First-principles data

At the r2SCAN+rVV10 level, ZnGa<sub>2</sub>Te<sub>4</sub> (P-42m) shows a field gradient Vzz (Zn) of -0.176 ×10²¹ V/m², a field gradient's asymmetry (Zn) of 0.00, a quadrupole coupling size (Zn) of 0.520 MHz, a highest NQR line (Zn) of 0.156 MHz, a field gradient Vzz (Ga) of 0.32 ×10²¹ V/m² and a field gradient's asymmetry (Ga) of 0.08.
According to DFT-r2SCAN, RbK2GdV2O8 (P-3m1) has a magnetisation of 0.34 T.
At the r2SCAN+rVV10 level, Rb<sub>2</sub>PtH<sub>2</sub> (I4/mmm) shows a cohesive energy with spin-orbit coupling of 2.71 eV/atom.
According to r2SCAN+rVV10, LiInTeSe (I2<sub>1</sub>2<sub>1</sub>2<sub>1</sub>) has an electron mass (along a) of 0.26 m_e, an electron mass (along b) of 0.26 m_e and an electron mass (along c) of 0.27 m_e.
At the r2SCAN+rVV10 level, CsTl2CdCl5 (I4/mcm) shows an energy above hull of 29 meV/atom, a cohesive energy of 3.03 eV/atom, a density of 5.13 g/cm³ and a formation energy with spin-orbit coupling of -1.505 eV/atom.
At the r2SCAN+rVV10 level, C<sub>6</sub>H<sub>4</sub>Cl<sub>2</sub>MnN<sub>2</sub> (P2<sub>1</sub>/c) shows a field gradient Vzz (Mn) of -1.63 ×10²¹ V/m², a field gradient's asymmetry (Mn) of 0.58, a quadrupole coupling size (Mn) of 13.0 MHz and a highest NQR line (Mn) of 3.69 MHz.
According to DFT-r2SCAN, Ca<sub>3</sub>Ni<sub>2</sub>Ga<sub>4</sub> (C2/m) has an energy of formation of -0.48 eV/atom.
At the r2SCAN+rVV10 shifted to the HSE06 gap level, C<sub>14</sub>H<sub>10</sub>O<sub>4</sub> (P2/c) shows a refractive index at long wavelengths of 1.84, an electronic permittivity of 3.37, a refractive index at 589 nm of 1.90, a birefringence at long wavelengths of 0.418, a birefringence at 589 nm of 0.480 and a Abbe number of 17.
At the DFT-r2SCAN level, CaNi2SiAs (I4mm) shows a unscreened plasma energy of free electrons of 4.44 eV, a least unscreened plasma energy over polarisations of 4.18 eV, a lowest plasmon of 1.97 eV, a width of clear window above plasmon of 0.00 eV, a sunlight absorbed by an opaque piece of 47 % and a daylight through a 10 nm film of 42 %.
At the r2SCAN+rVV10 level, Cs<sub>2</sub>WS<sub>4</sub> (Pnma) shows a shear modulus of 9.3 GPa, a Young's modulus of 23.6 GPa, a Poisson ratio of 0.27, a density of 4.16 g/cm³, a hydrostatic bulk modulus of 17.1 GPa and a universal anisotropy index of 0.12.
According to DFT-r2SCAN, Sr4Pt (Pm-3m) has a mean Bader basin volume (Sr) of 41.3 Å³ and a mean Bader basin volume (Pt) of 57.0 Å³.
According to DFT-r2SCAN, Ta<sub>2</sub>MoMn (Fm-3m) has a plasma frequency of 5.60 eV, a rms Fermi velocity of 7.05 ×10⁵ m/s, a resistivity times mean free path of 11.8 ×10⁻¹⁶ Ω m² and a spin polarisation of current of -44 %.
According to r2SCAN+rVV10, PbSe<sub>3</sub> (P2<sub>1</sub>/m) has a mean Bader charge (Pb) of 0.88 e and a mean Bader charge (Se) of -0.29 e.
At the r2SCAN shifted to the HSE06 gap level, beta-CaAlF<sub>5</sub> shows an onset of direct absorption at 1 per μm of 10.15 eV, a calculated onset above band gap of 0.51 eV, an onset of direct absorption at 10 per μm of 10.88 eV, a direct absorption at 589 nm of 0.00 per μm and an efficiency of an ideal solar cell 0.5 μm thick by direct absorption of 0.0 %.
At the r2SCAN+rVV10 level, V<sub>3</sub>O<sub>2</sub>Te<sub>4</sub> (C2/m) shows a plasma frequency of 3.28 eV, a rms Fermi velocity of 4.46 ×10⁵ m/s, a resistivity times mean free path of 33.4 ×10⁻¹⁶ Ω m², a lowest plasma frequency of 0.68 eV, a highest plasma frequency of 5.54 eV and a resistivity times mean free path along best axis of 14.3 ×10⁻¹⁶ Ω m².
According to r2SCAN+rVV10, Sr<sub>6</sub>BiSb<sub>2</sub>As (P2<sub>1</sub>/c) has an electrons per atom (filled shells, Bi 6s) of 1.8, a band centre from the valence band top (filled shells, Bi 6s) of -9.52 eV, an electrons per atom (filled shells, Bi 6p) of 5.0, a band centre from the valence band top (filled shells, Bi 6p) of -0.82 eV, an electrons per atom (filled shells, Sb 5s) of 1.8 and a band centre from the valence band top (filled shells, Sb 5s) of -7.84 eV.
According to r2SCAN+rVV10, Ba<sub>2</sub>Bi<sub>3</sub> (Immm) has a mean Bader basin volume (Ba) of 30.5 Å³ and a mean Bader basin volume (Bi) of 43.9 Å³.
According to DFT-r2SCAN, tetragonal KPN2 (I-42d, tetragonal) has a bulk over shear modulus of 2.27, a longitudinal sound speed of 8.53 km/s, a transverse sound speed of 4.49 km/s, a mean sound speed of 5.02 km/s, a Debye temperature of 646 K and a minimum lattice thermal conductivity of 1.8 W/(m K).
According to r2SCAN+rVV10, Ba<sub>3</sub>B<sub>2</sub>Se<sub>6</sub> (C2/m) has a bulk modulus of 30 GPa.
According to DFT-r2SCAN, ZrVAl<sub>6</sub> (P4/mmm) has a mean Bader charge (Zr) of 0.79 e, a mean Bader charge (V) of 0.07 e and a mean Bader charge (Al) of -0.14 e.
At the DFT-r2SCAN level, D0a Cu<sub>3</sub>Al shows a mean Bader basin volume (Cu) of 13.7 Å³ and a mean Bader basin volume (Al) of 7.1 Å³.
At the r2SCAN+U level, CaMn<sub>2</sub>SbO<sub>4</sub> (C2/c) shows a nearest neighbours (Mn–O) of 2.08 Å, a nearest neighbours (Sb–O) of 2.29 Å and a nearest neighbours (Ca–O) of 2.35 Å.
According to r2SCAN+rVV10, orthorhombic USr2KSe5 (Immm, orthorhombic) has a nearest neighbours (U–Se) of 2.64 Å, a nearest neighbours (Sr–Se) of 3.03 Å and a nearest neighbours (K–Se) of 3.81 Å.
At the DFT-r2SCAN level, SrLa<sub>2</sub>SnO<sub>6</sub> (R3) shows a hole mass (in the ab plane) of 2.1 m_e and a hole mass (along c) of 7.2 m_e.